Computed values

| Crystal | Symmetry | System | Theory | Remark | Result |
|---|---|---|---|---|---|
| GdMnRuPb2 | I-4m2 | - | DFT (PBEsol) | - | density 11.06 g/cm³; mean distance to the nearest neighbour 2.793 Å; lattice constant a 4.165 Å; lattice constant c 12.59 Å; mean distance from the Pb site to its 5 nearest neighbours 2.726 Å |
| ordered In0.5Ga0.5As0.5Sb0.5 | P3m1 | - | DFT (r2SCAN) | - | density 5.476 g/cm³; mean distance to the nearest neighbour 2.621 Å; lattice constant a 4.312 Å; lattice constant c 7.177 Å; mean distance from the As site to its 4 nearest neighbours 2.604 Å |
| CrIr3 | Cmcm | - | DFT (PBEsol) | - | density 19.58 g/cm³; mean distance to the nearest neighbour 2.622 Å; lattice constant a 5.377 Å; lattice constant b 9.311 Å; lattice constant c 4.261 Å; mean distance from the Cr site to its 12 nearest neighbours 2.655 Å |
| C4H6N2S2Pb | Pmmn | - | HSE06+D3 | - | density 2.685 g/cm³; mean distance to the nearest neighbour 1.251 Å; lattice constant a 7.886 Å; lattice constant b 9.528 Å; lattice constant c 5.817 Å; mean distance from the Pb site to its 4 nearest neighbours 2.246 Å |
| Nb2V2Pt | Pm | Pm order with 52% unlike pairs | DFT (r2SCAN) | - | density 10.35 g/cm³; mean distance to the nearest neighbour 2.619 Å; lattice constant a 5.229 Å; lattice constant b 4.410 Å; lattice constant c 6.860 Å; β of the conventional cell 101.6 ° |
| SrPdF5 | Immm | - | DFT (r2SCAN) | - | density 4.033 g/cm³; mean distance to the nearest neighbour 2.034 Å; lattice constant a 4.263 Å; lattice constant b 6.496 Å; lattice constant c 8.594 Å; mean distance from the Sr site to its 6 nearest neighbours 2.444 Å |
| In4AlPBi4 | Imm2 | - | DFT (r2SCAN) | - | density 6.588 g/cm³; mean distance to the nearest neighbour 2.734 Å; lattice constant a 4.553 Å; lattice constant b 23.20 Å; lattice constant c 6.457 Å; mean distance from the Bi site to its 4 nearest neighbours 2.880 Å |
| Au2Cu3 | R-3m | - | DFT (r2SCAN) | - | density 13.58 g/cm³; mean distance to the nearest neighbour 2.607 Å; lattice constant a 2.798 Å; lattice constant c 31.63 Å; mean distance from the Cu site to its 12 nearest neighbours 2.713 Å |
| ScTi2AsO6 | R3 | - | DFT (r2SCAN) | - | density 4.333 g/cm³; mean distance to the nearest neighbour 1.918 Å; lattice constant a 5.370 Å; lattice constant c 14.35 Å; mean distance from the As site to its 6 nearest neighbours 2.223 Å |
| Cs2BaPb2Te4 | C2/m | - | hybrid DFT (HSE06) | - | density 5.423 g/cm³; mean distance to the nearest neighbour 3.238 Å; lattice constant a 20.10 Å; lattice constant b 4.680 Å; lattice constant c 9.739 Å; β of the conventional cell 117.4 ° |
| ordered MoPdGe0.5Si0.5 | Pmc2_1 | - | DFT (r2SCAN) | - | density 9.553 g/cm³; mean distance to the nearest neighbour 2.453 Å; lattice constant a 3.946 Å; lattice constant b 7.398 Å; lattice constant c 6.019 Å; mean distance from the Mo site to its 13 nearest neighbours 2.876 Å |
| NbW2CoAl2 | Pmma | - | DFT (r2SCAN) | - | density 10.79 g/cm³; mean distance to the nearest neighbour 2.576 Å; lattice constant a 4.171 Å; lattice constant b 3.422 Å; lattice constant c 12.37 Å; mean distance from the W site to its 14 nearest neighbours 2.911 Å |
| Ru3Co4Sn2 | P-3m1 | - | DFT (PBEsol) | not the ground state | density 10.62 g/cm³; mean distance to the nearest neighbour 2.437 Å; lattice constant a 4.231 Å; lattice constant c 7.832 Å; mean distance from the Ru site to its 14 nearest neighbours 2.798 Å |
| Rb2TiCl5 | P4/mmm | - | DFT (r2SCAN) | - | density 2.652 g/cm³; mean distance to the nearest neighbour 2.683 Å; lattice constant a 7.182 Å; lattice constant c 4.807 Å; mean distance from the Cl site to its first shell of neighbours 2.412 Å |
| Ag2AuCu5 | Imma | - | DFT (r2SCAN) | - | density 11.03 g/cm³; mean distance to the nearest neighbour 2.640 Å; lattice constant a 7.511 Å; lattice constant b 7.613 Å; lattice constant c 7.696 Å |
| BAl3SbAs3 | P3m1 | - | DFT (r2SCAN) | - | density 4.093 g/cm³; mean distance to the nearest neighbour 2.361 Å; lattice constant a 3.942 Å; lattice constant c 13.21 Å; mean distance from the B site to its 4 nearest neighbours 2.301 Å |
| Y3PdNiCuSi3 | P-6 | - | DFT (r2SCAN) | - | density 6.058 g/cm³; mean distance to the nearest neighbour 2.651 Å; lattice constant a 6.937 Å; lattice constant c 3.813 Å; mean distance from the Si site to its 12 nearest neighbours 2.891 Å |
| YNiIn5 | P4/mmm | - | DFT (r2SCAN) | - | density 7.662 g/cm³; mean distance to the nearest neighbour 2.859 Å; lattice constant a 4.581 Å; lattice constant c 7.454 Å; mean distance from the Ni site to its 8 nearest neighbours 2.712 Å |
| Al4BN4Sb | R3m | - | DFT (r2SCAN) | - | density 3.936 g/cm³; mean distance to the nearest neighbour 1.894 Å; lattice constant a 2.994 Å; lattice constant c 48.34 Å; mean distance from the Sb site to its first shell of neighbours 2.376 Å |
| GePoTe | P2_1/m | - | rev-vdW-DF2 | - | density 7.543 g/cm³; mean distance to the nearest neighbour 2.825 Å; lattice constant a 6.128 Å; lattice constant b 4.126 Å; lattice constant c 7.228 Å; β of the conventional cell 99.58 ° |
| W4CoGaS8 | F-43m | - | DFT (PBEsol) | - | density 7.901 g/cm³; mean distance to the nearest neighbour 2.217 Å; lattice constant a 9.803 Å; mean distance from the W site to its 6 nearest neighbours 2.458 Å |
| BiTiO3 | P63/mmc | - | DFT (PBEsol) | - | density 7.453 g/cm³; mean distance to the nearest neighbour 2.055 Å; lattice constant a 3.519 Å; lattice constant c 12.66 Å; mean distance from the Bi site to its 6 nearest neighbours 2.363 Å |
| BaSnTi2O6 | Cm | - | DFT (r2SCAN) | - | density 5.765 g/cm³; mean distance to the nearest neighbour 1.990 Å; lattice constant a 5.817 Å; lattice constant b 5.670 Å; lattice constant c 7.819 Å; β of the conventional cell 90.00 ° |
| Pd2AgCu3 | P4/mmm | - | DFT (r2SCAN) | - | density 10.42 g/cm³; mean distance to the nearest neighbour 2.587 Å; lattice constant a 3.024 Å; lattice constant c 8.908 Å; shortest distance from Pd to another atom 2.569 Å |